crystal & symmetry & system & method & remark & result \\
\hline
monoclinic Ba2AgB2O6 & C2/m & C-on-B substitution (C_B), 1 out of 6 & r2SCAN & doubtful: the average over energy may be far from the value at the Fermi level itself, and can even change the other way & density of states within about 0.4 eV of the Fermi energy 0.118 states/eV per atom \\
NiAs-type AuSn & - & Pd-on-Au substitution (Pd_Au), 1 out of 16 & PET-MAD-S 1.6 (machine-learned potential) & - & energy of substitution -0.7 eV \\
orthorhombic PdCu2Si & Fmmm & - & PET-OMat-S (machine-learned potential) & - & atomic volume 13 Å³ per atom \\
monoclinic LaAuS2 & C2/m & - & r2SCAN+D3(BJ) & - & calculated band-gap energy 1.7 eV \\
rhombohedral Cd4HgS4Se & R3m & - & N12 & - & hole eff. mass (directional harmonic avg.) 0.275 m₀ \\
monoclinic Mg3Sc2Co2 & P2/m & - & PBEsol+DMFT & - & largest persistent d-electron local moment in the paramagnet 0.267 μ_B; largest instantaneous d-shell magnetic moment 1.425 μ_B; m*/m_band 1.335 \\
triclinic La2Y3ScTe6 & P-1 & - & r2SCAN & - & density of states within about 0.4 eV of the Fermi energy 0.686 states/eV per atom \\
tetragonal RbNaSe & P4/nmm & neutral native Se interstitial (Se_i), supercell size: 24 atoms, reference: pure elements & PBEsol & - & E_f 0.7 eV \\